Task: estimate the r²SCAN result for V3Ba2O9 (P2_1, no. 4).
Answer: magnetic moment per atom 0.00 Bohr magnetons per atom

Q: What does r2SCAN+U give for Ni2Mo3O8 (P63mc)?
A: The shear modulus G is 63 GPa and the Young's modulus of elasticity is 170 GPa.

Task: estimate the r²SCAN result for Al2Sr3Ge2 (Immm, no. 71).
Answer: average volume per atom 28.3 Å³/atom

Q: What does r2SCAN+rVV10 give for AsS2 (P2_1, no. 4)?
A: The magnetic moment per atom is 0.00 Bohr magnetons per atom.

Q: What does r2SCAN+rVV10 give for Nb4Bi5AgO18 (Cm, no. 8)?
A: The shear modulus G is 52 GPa and the Young's modulus of elasticity is 128 GPa.

Q: What does HSE give for Zr3Sc4O12 (P-1, no. 2)?
A: The computed bandgap energy is 5.82 eV.

Task: estimate the r²SCAN result for B2 SrO.
Answer: magnetic moment per atom 0.00 Bohr magnetons per atom

Task: estimate the r²SCAN result for Al5Co4Si (C2/m, no. 12).
Answer: shear modulus G 91 GPa and Young's modulus of elasticity 229 GPa

Q: What does the RPA on the bulk modulus (on r2SCAN's orbitals) give for GaY3Te2 (Immm, no. 71)?
A: The B_RPA is 64 GPa.

Task: estimate the r2SCAN+DMFT on the frontier bands at 600 K, paramagnetic result for VCa6O8 (Fm-3m, no. 225) (bands: r2scan, kelvin: 600).
Answer: paramagnetic gap from DMFT on the frontier bands 3.2 eV and long-time local moment mz (frontier-band DMFT, PM phase) 1 Bohr magnetons

Task: estimate the r2SCAN+rVV10 result for Li2BaSiTe4 (I-42m).
Answer: average volume per atom 31.2 Å³/atom

Task: estimate the r²SCAN result for Dy4CoAl (F-43m) (remark: 4f levels left out).
Answer: computed bandgap energy 0.00 eV

Q: What does HSE give for SnMgF6 (R-3, no. 148)?
A: The computed bandgap energy is 7.83 eV.

Q: What does HSE give for Gd5Y3O12 (I212121)?
A: The computed direct band gap is 5.33 eV and the computed band gap including spin-orbit coupling is 5.28 eV.

Task: estimate the r²SCAN result for Hf2La2O7 (Cmc2_1, no. 36).
Answer: average volume per atom 14.6 Å³/atom

Task: estimate the r²SCAN result for Mn4LaSi2 (Cmmm, no. 65).
Answer: shear modulus G 65 GPa and Young's modulus of elasticity 155 GPa

Task: estimate the r²SCAN result for the (010) surface of Fe2CuGe2 (Pmma).
Answer: surface energy γ 1.45 J/m²

Task: estimate the r²SCAN result for CdLiCl3 (C2/m, no. 12).
Answer: average volume per atom 22.6 Å³/atom

Q: What does r²SCAN give for Ti10Al3Sb3 (Fmm2)?
A: The shear modulus G is 71 GPa and the Young's modulus of elasticity is 179 GPa.

Q: What does HSE06 with spin-orbit coupling give for GaHg2AgTe4 (I-42m, no. 121)?
A: The bandgap calculated using HSE06 with SOC is 0.33 eV and the E_inv (HSE06, negative for inverted bands) is 0.33 eV.

Q: What does AFQMC on cohesion (with the RPA's size correction) give for cubic SrF2?
A: The AFQMC cohesive energy is 5.37 eV atom⁻¹ and the correlation fraction of the cohesive energy (E_coh^corr/E_coh) is 24 %.
Experimentally, it has a cohesive energy of 368.3 kcal/mol.

Task: estimate the GGA-PBEsol result for TaCo3 (R-3m).
Answer: magnetic moment per atom 0.00 Bohr magnetons per atom

Q: What does r²SCAN give for CoMn7 (Im-3m, no. 229)?
A: The shear modulus G is 58 GPa and the Young's modulus of elasticity is 143 GPa.

Task: estimate the r2SCAN+U result for Fe15O16 (P1, no. 1).
Answer: bulk modulus K 152 GPa

Task: estimate the r²SCAN result for Sn3CoHf5 (P6_3/mcm, no. 193).
Answer: shear modulus G 70 GPa and Young's modulus of elasticity 177 GPa

Q: What does r²SCAN give for a Magnéli phase V4O7(001) slab?
A: The surface energy γ is 1.12 J/m².

Task: estimate the r²SCAN result for VW (Pm-3m).
Answer: heat of formation -0.08 eV atom⁻¹

Task: estimate the r²SCAN result for Mn3Ni5 (Cmmm).
Answer: heat of formation -0.22 eV atom⁻¹

Q: What does the RPA on the bulk modulus (on r2SCAN's orbitals) give for SnPd2Ba (Pmmn, no. 59)?
A: The B_RPA is 55.6 GPa.

Task: estimate the r²SCAN result for SnTi3O8 (P2, no. 3).
Answer: heat of formation -2.94 eV atom⁻¹

Task: estimate the r²SCAN result for FeRaO3 (P4/mbm, no. 127).
Answer: bulk modulus K 105 GPa

Q: What does r²SCAN give for KSbO2 (C2/c, no. 15)?
A: The shear modulus G is 18 GPa and the Young's modulus of elasticity is 46 GPa.